Task: estimate the HSE06-D3(BJ)//r²SCAN+rVV10 result for the reaction SiCl4(g) → SiCl3* + Cl* (dissociative adsorption; SiCl3 goes to the Si atom and Cl to the C atom) at an atom of a step's edge and a top atom bonded to it (bare C and bare Si) on otherwise H-passivated 4H-SiC(0001) surface with bilayer-high steps (2.62 nm² surface cell) (remark: not checked against measurements).
Answer: ΔE_ads before reaction (negative if bound) -0.70 eV and E_rxn (product vs. separated reactants) -1.24 eV

Task: estimate the rev-vdW-DF2//r²SCAN+rVV10 result for the etch step HF(g) → F (on 1 In and 1 Zn) + H (on 1 O) (HF splitting its H-F bond, starting over In and O) on a-InGaZnO₄ surface, no adsorbates (1.16 nm² surface cell) (remark: not checked against measurements; one patch of a glass that a learned potential made).
Answer: adsorption energy of the reactant in the initial state, negative when bound -0.70 eV and product energy with respect to the separated reactants -1.40 eV

Task: estimate the rev-vdW-DF2//r²SCAN+rVV10 result for the reaction SiF4(g) → SiF3* + F* (dissociative adsorption) at two neighbouring rebonded atoms at a step's foot (bare Si and bare Si) on otherwise H-covered Si(001)-2×1 with rebonded SB steps (4.73 nm² cell) (remark: not checked against measurements).
Answer: ΔE_ads before reaction (negative if bound) -0.09 eV and E_rxn (product vs. separated reactants) -2.17 eV

Task: estimate the RPBE//r²SCAN+rVV10 result for the ligand transfer F* + Zn(C2H5)2 → C2H5* + ZnF(C2H5), which hands C2H5 to a top Hf atom (originally bonded to 5 F and 1 O) on am-HfO₂ with 6.7 F per nm² of surface (1.19 nm² surface cell) (remark: not checked against measurements; one patch of a glass that a learned potential made; the surface is metastable, as it has a lower form).
Answer: adsorption energy of the reactant in the initial state, negative when bound 0.50 eV, reaction energy ΔE = E(separated products) − E(separated reactants) 1.19 eV, ΔE from separated reactants to adsorbed products, prior to desorption 0.94 eV and energy of the desorbed gaseous product relative to its adsorbed state 0.25 eV

Q: What does ωB97M-V//r²SCAN+rVV10 with a CCSD(T) cluster correction give for the reaction Si2H6(g) + H* → SiH3* + SiH4(g) (exchange with a surface group; the molecule's Si atom gives one of its own H atoms to the leaving group, and takes the surface's) at a surface Ge atom next to Si on Si(001)-2x1:H (2.36 nm² surface cell) (remark: not checked against measurements)?
A: The ΔE_ads before reaction (negative if bound) is -0.49 eV, the net reaction energy including product desorption, from separated reactants to separated products is -0.48 eV, the energy of the adsorbed products relative to the separated reactants, before desorption is -0.69 eV and the energy needed to release the adsorbed product into the gas phase is 0.21 eV.

Q: What does r²SCAN+rVV10 give for the reaction O-H* + MgCp2 → O-Mg(C5H5)* + CpH (first ligand exchange) on α-cristobalite SiO₂(101) with 4.9 single Si-OH groups per nm² (1.63 nm² surface cell) (remark: not checked against measurements)?
A: The ΔE_ads before reaction (negative if bound) is -0.84 eV, the net reaction energy including product desorption, from separated reactants to separated products is -0.32 eV, the overall reaction energy at the best site found, separated reactants to separated products is -0.81 eV, the energy of the adsorbed products relative to the separated reactants, before desorption is -1.03 eV and the energy needed to release the adsorbed product into the gas phase is 0.71 eV.

Task: estimate the rev-vdW-DF2//r²SCAN+rVV10 result for the reaction N-H* + BCl3 → N-BCl2* + HCl (first ligand exchange) on AlN(10-10) surface with one NH₂ bonded to each topmost Al atom and one H to each topmost N atom (0.93 nm² supercell) (remark: not checked against measurements).
Answer: pre-reaction adsorption energy (negative = energetically favorable) -1.56 eV, reaction energy after byproduct desorption, relative to the separated reactants -0.37 eV, reaction energy ΔE at the best site sampled, with reactants and products at infinite separation -1.13 eV, reaction energy ΔEr before product desorption, referenced to the separated reactants -1.49 eV and energy change on desorption of the product molecule (adsorbed → gas) 1.11 eV

Q: What does HSE06-D3(BJ)//r²SCAN+rVV10 give for the reaction N-H* + SiMe3(NEt2) → N-SiMe3* + HNEt2 (first ligand exchange) on β-Si₃N₄(0001) surface with 6.0 NH₂/nm² and 6.0 NH/nm² (1.50 nm² surface cell) (remark: not checked against measurements)?
A: The ΔE_ads before reaction (negative if bound) is -0.69 eV and the net reaction energy including product desorption, from separated reactants to separated products is -0.57 eV.

Task: estimate the r²SCAN+rVV10 result for the reaction SiH4 → SiH3* + H* (dissociative adsorption) on Cu(111) clean surface (0.88 nm² surface cell) (remark: not checked against measurements).
Answer: ΔE_ads before reaction (negative if bound) -0.60 eV and E_rxn (product vs. separated reactants) -1.11 eV

Q: What does rev-vdW-DF2//r²SCAN+rVV10 give for the ligand transfer F* + TiCl4 → Cl* + TiFCl3, which hands Cl to a top Al atom (originally bonded to 5 F) on α-AlF₃(01-12) at its fivefold-coordinated site (1.92 nm² surface cell) (remark: not checked against measurements)?
A: The adsorption energy of the reactant in the initial state, negative when bound is -1.23 eV and the ΔE from separated reactants to adsorbed products, prior to desorption is -0.18 eV.

Task: estimate the r²SCAN+rVV10 result for the reaction SiMe3(NMe2) → SiMe3* + NMe2* (dissociative adsorption) on bare InP(110) (1.47 nm² cell) (remark: not checked against measurements).
Answer: ΔE_ads before reaction (negative if bound) -1.17 eV and E_rxn (product vs. separated reactants) -0.57 eV

Q: What does RPBE//r²SCAN+rVV10 give for the etch step (*Ge)2(*GeH)GeH + HF(g) → (*Ge)2(*GeH)GeF + H2(g) (HF replacing H) on H-terminated Ge(100)-(2×1) (one H per dimer atom) (1.28 nm² surface cell) (remark: not checked against measurements)?
A: The energy of adsorption before reaction (negative = favourable) is 0.02 eV, the reaction energy ΔEr (free reactants → free products) is -0.33 eV, the reaction energy before product desorption (relative to isolated reactants) is -0.30 eV and the energy required to desorb the volatile reaction product is -0.02 eV.

Q: What does rev-vdW-DF2//r²SCAN+rVV10 give for the ligand transfer F* + Si(CH3)3(NMe2) → NMe2* + SiF(CH3)3, which hands NMe2 to a top Al atom (originally bonded to 3 O and 3 F) on fluorinated (0001)-oriented alpha-phase Al₂O₃, fluorine areal density 15.3×10¹⁴ cm⁻² (1.37 nm² surface cell) (remark: not checked against measurements)?
A: The adsorption energy of the reactant in the initial state, negative when bound is -0.42 eV and the E_rxn for the most stable form of the surface found, isolated reactants to isolated products is 0.95 eV.